First-principles data

Within HSE06 hybrid DFT, K3Sb2Cl9 (#164) is found to have a calculated least direct gap of 2.89 eV, a calculated band gap with spin-orbit coupling of 2.50 eV and a calculated least direct gap with spin-orbit coupling of 2.69 eV. Within HSE06 hybrid DFT, HZO (HfZrO4) (#14) is found to have a calculated least direct gap of 5.37 eV, a calculated band gap with spin-orbit coupling of 5.36 eV and a calculated least direct gap with spin-orbit coupling of 5.36 eV. Within HSE06 hybrid DFT, AgBIF4 (#12) is found to have a calculated least direct gap of 1.35 eV, a calculated band gap with spin-orbit coupling of 0.69 eV and a calculated least direct gap with spin-orbit coupling of 1.18 eV. MgS (F-43m) was studied in HSE06 hybrid DFT, where its calculated least direct gap equals 4.53 eV and its calculated band gap with spin-orbit coupling equals 4.50 eV. AlCmO3 (#167) was studied in HSE06 hybrid DFT, where its calculated least direct gap equals 6.13 eV and its calculated band gap with spin-orbit coupling equals 5.46 eV. MnTcO4Br (#12) was studied in HSE06 hybrid DFT, where its calculated least direct gap equals 2.16 eV. Cs2TcI2Br4 (#139) was studied in HSE06 hybrid DFT, where its calculated least direct gap equals 2.30 eV. Within HSE06 hybrid DFT, AlTi3S6 (P-1) is found to have a calculated least direct gap of 0.84 eV. Within HSE06 hybrid DFT, Bi2ZnSnO6 (#14) is found to have a calculated least direct gap of 4.13 eV, a calculated band gap with spin-orbit coupling of 3.52 eV and a calculated least direct gap with spin-orbit coupling of 3.62 eV. Within r2SCAN meta-GGA, ScAsO3 (#15) is found to have a calculated least direct gap of 4.07 eV. Within HSE06 hybrid DFT, BiNb3(PO4)6 (#146) is found to have a calculated least direct gap of 3.75 eV, a calculated band gap with spin-orbit coupling of 3.70 eV and a calculated least direct gap with spin-orbit coupling of 3.70 eV. Within HSE06 hybrid DFT, Sr2DyCu2GaO7 (#46) (remark: 4f levels left out) is found to have a calculated least direct gap of 3.50 eV.